Simulation summary

* Ga₄AlPAs₄ (space group I4̄m2), (100) surface plane, 8.0 Å film: HSE06 ionization potential 5.54 eV
* LiNbO₃ (space group C2/c), (001) surface plane, 9.8 Å film: WC ionization potential 5.94 eV
* ordered Sb₂Se₀.₅Te₂.₅ (space group C2/m), (010) surface plane, 6.3 Å film: HSE06 (remark: doubtful: the step to a band edge, which was taken from another method's bands, may not hold here) ionization potential 4.98 eV
* WS₂, two-dimensional (2D) nanosheet: HSE06 ionization potential 6.10 eV
* PbSnS₂ (space group R3̄m), (101̄0) surface plane, 5.9 Å film: HSE06@PBE ionization potential 4.79 eV
* CdZnO2 (space group P3m1), (11-20) surface, 5.2 Å film: PBE+D4 ionization potential 5.82 eV
* SnS₂, two-dimensional (2D) nanosheet: r²SCAN ionization potential 7.14 eV
* ScSbSeTe₂, two-dimensional (2D) nanosheet: PBEsol (remark: doubtful) ionization potential 5.03 eV
* diamond (C), (110) surface plane, 3.8 Å film, hydrogen-capped: PBE ionization potential 3.87 eV
* ε-MoO₃, two-dimensional (2D) nanosheet, 2 layers: PBE0@PBE ionization potential 9.96 eV [observed: MoO3 (Pnma): ionisation energy = 9.5 eV]
* w-BN (space group P6₃mc), (101̄0) surface plane, 11.0 Å film: WC ionization potential 6.46 eV
* ordered MoS₁.₅Se₀.₅ (space group C2/m), two-dimensional (2D) nanosheet, 2 layers: PBE+D3(BJ) ionization potential 4.95 eV
* H2FeO2 (space group P-3m1), sheet, 3 layers: HSE06 ionization potential 2.48 eV
* Pb₂CGe (space group R3m), (112̄0) surface plane, 4.1 Å film: PBE ionization potential 4.40 eV
* Sc₂InAlN₄ (space group C2/m), (010) surface plane, 4.8 Å film: PBE ionization potential 3.83 eV
* Al₃PAs₂ (space group P3m1), (112̄0) surface plane, 4.0 Å film: PBEsol ionization potential 5.78 eV